Within TM, Ge2InGaBi2Se2 (P3m1) (1 + 1 superlattice) (remark: doubtful: it includes the strain energy of another functional's geometry) is found to have a formation energy of -0.14 eV per atom. YLu (P-6m2) (superlattice with a 3 + 3 repeat) was studied in r2SCAN meta-GGA, where its formation energy equals 0.01 eV per atom. Within PET-OMat-S (machine-learned potential), VCrB2 (Amm2) (superlattice with a 1 + 1 repeat) is found to have a formation energy of -0.70 eV per atom. Within PET-MAD-S 1.6 (machine-learned potential), IrIn4 (Fmmm) is found to have a formation energy of -0.18 eV per atom. YNi2Si2 (P4/nmm) was studied in MACE-MPA-0 (machine-learned potential), where its formation energy equals -0.85 eV per atom. Within MACE-MPA-0 (machine-learned potential), Ce2CuAgO2S2 (P-4m2) (superlattice with a 1 + 1 repeat) is found to have a formation energy of -1.98 eV per atom. Hf2Ti2PdCu (Cmmm) (superlattice with a 1 + 1 repeat) was studied in MS-PBEl (remark: doubtful: it includes the strain energy of another functional's geometry), where its formation energy equals -0.32 eV per atom. Within optPBE-vdW, Ti2Co2SiGe (P21/m) (superlattice with a 2 + 2 repeat) (remark: doubtful: it includes the strain energy of another functional's geometry) is found to have a formation energy of -0.67 eV per atom. Within GGA-PBEsol, CsRbH2Te2 (P21/m) (2 + 2 superlattice) is found to have a formation energy of -0.51 eV per atom. indium mononitride (P42/mnm) was studied in PET-OMat-S (machine-learned potential), where its formation energy equals 0.07 eV per atom. In the lab, InN (wurtzite, P63mc) shows a formation enthalpy of -21 kJ/mol (298 K). Within GGA-PBEsol, SrCaMg2Cu4 (P4/mmm) (1 + 1 superlattice) is found to have a formation energy of 0.02 eV per atom. Within GGA-PBEsol, KBrF (I4/mmm) is found to have a formation energy of -1.92 eV per atom. TaAg (Cmme) was studied in vdW-DF2 (remark: doubtful: it includes the strain energy of another functional's geometry), where its formation energy equals 0.22 eV per atom. Within DFT-LDA, barium dicarbide (C2/m) is found to have a formation energy of 0.21 eV per atom. As measured, BaC2 (I4/mmm) has a formation enthalpy of -18 kcal/mol (298 K). Within MS-PBEl, NbRu2Zn (P4/mmm) (remark: doubtful: it includes the strain energy of another functional's geometry) is found to have a formation energy of -0.28 eV per atom. Within GGA-PBEsol, Sr4GeSi3 (Pmm2) is found to have a formation energy of -0.55 eV per atom.